First-principles data

CaPt₂Ga in R-3m, no. 166 by DFT-r2SCAN => atomic volume 18.1 Å³/atom
VFeSi₂ in Immm, no. 71 by DFT-HSE06 => calculated Eg 0.00 eV
Ca₂Ni₄SnSi in P-3m1, no. 164, 119Sn Mössbauer spectrum by DFT-r2SCAN => chemical isomer shift of tin relative to SnO₂ or CaSnO₃ 1.56 mm/s, ΔEQ(Sn) -2.02 mm/s, Vzz at the Sn nucleus 24.3 ×10²¹ V/m², asymmetry parameter of the electric field gradient at Sn 0.00
Cs2AuIF8 in Immm by r2SCAN shifted to the HSE06 gap => direct optical absorption onset E_onset at 1 μm⁻¹ 6.15 eV, calculated blueshift of the absorption onset from the bandgap 2.82 eV, direct optical absorption onset E_onset at 10 μm⁻¹ 6.23 eV, direct optical absorption coefficient α at λ = 589 nm 0.00 per μm, ideal solar conversion efficiency of a 0.5 micron thick PV cell without phonon-assisted absorption 0.0 %
FrLaS₂ in R-3m, no. 166 by r2SCAN+rVV10 shifted to the HSE06 gap => direct optical absorption onset E_onset at 1 μm⁻¹ 3.46 eV, calculated blueshift of the absorption onset from the bandgap 0.18 eV, direct optical absorption onset E_onset at 10 μm⁻¹ 3.73 eV, direct optical absorption coefficient α at λ = 589 nm 0.00 per μm, ideal solar conversion efficiency of a 0.5 micron thick PV cell without phonon-assisted absorption 1.3 %
Pu₂ZnSi₃ in Fmmm, no. 69 by DFT-r2SCAN => ⟨q_Bader⟩(Pu) 1.28 e, ⟨q_Bader⟩(Zn) -0.41 e, ⟨q_Bader⟩(Si) -0.71 e
NaPu₅Br₁₂ in C2/m, no. 12 by DFT-HSE06 => calculated Eg 0.00 eV
LaCrOS₂ in Pnma, no. 62 by DFT-HSE06 => calculated minimum direct band gap 2.32 eV
K₃ErSi₃O₈(OH)₂ in Pnma, no. 62 by DFT-r2SCAN => enthalpy of formation -2.70 eV per atom
C₅H₆S₄ in C2/c, no. 15 by r2SCAN+rVV10 shifted to the HSE06 gap => direct optical absorption onset E_onset at 1 μm⁻¹ 3.01 eV, calculated blueshift of the absorption onset from the bandgap 0.03 eV, direct optical absorption onset E_onset at 10 μm⁻¹ 3.03 eV, direct optical absorption coefficient α at λ = 589 nm 0.00 per μm, ideal solar conversion efficiency of a 0.5 micron thick PV cell without phonon-assisted absorption 4.5 %
SrPdF₆ in R-3m, no. 166 by r2SCAN shifted to the HSE06 gap => direct optical absorption onset E_onset at 1 μm⁻¹ 4.52 eV, calculated blueshift of the absorption onset from the bandgap 0.29 eV, direct optical absorption onset E_onset at 10 μm⁻¹ 5.82 eV, direct optical absorption coefficient α at λ = 589 nm 0.00 per μm, ideal solar conversion efficiency of a 0.5 micron thick PV cell without phonon-assisted absorption 0.0 %
K₄Ti₄OI₁₂ in Cm, no. 8 by r2SCAN+U+rVV10 => average Bader volume per K atom 23.7 Å³, average Bader volume per Ti atom 11.5 Å³, average Bader volume per O atom 14.0 Å³, average Bader volume per I atom 49.3 Å³